Calculated properties

When BaCuSeO6 (P312, trigonal) is calculated with WC, the density of states within about 0.2 eV of the Fermi level is 0.557 states/eV per atom.